Ce₂O₂S [P-3m1, No. 164]; PBEsol; density of states within about 0.2 eV of the Fermi energy: 2.086 states/eV per atom; max. atomic spin moment ms: 0.849 Bohr magnetons